Simulation summary

With r2SCAN+rVV10, we obtain for the reaction SiHCl(g) → SiHCl* (addition to dangling bonds; the Si atom bridges the two sites) at two neighbouring rebonded atoms at a step's foot (bare Si and bare Si) on otherwise H-covered Si(001)-2×1 with rebonded SB steps (4.73 nm² cell) a bond length r(Si–Si) in the reaction product (shorter of two bonds created) of 2.39 angstrom and a maximum length of the two newly formed Si-Si bonds in the product state of 2.39 angstrom. With r2SCAN+rVV10, we obtain for the reaction Si-H* + SiH3Me → Si-SiH2Me* + H2 (SiH3Me = methylsilane) on hydrogen-passivated Si0.5Ge0.5(100)-(2×1) surface with a single H on every dimer atom (1.22 nm² cell) (remark: one random arrangement of the alloy; other bonds change too) a length of the new Si-Si bond in the product of 2.34 Å. Calculations on the reaction Si2H6(g) → Si2H5* + H* (dissociative adsorption) at the two atoms of one dimer (bare Si and bare Si) on clean Si(001)-2×1 with a single Ga atom at the nearest non-bonded equivalent surface site (2.36 nm² cell) with r2SCAN+rVV10 yield a Si–Si distance for the bond formed in the reaction, in the product of 2.34 angstrom and a bond distance of the new H-Si bond in the product state of 1.49 angstrom.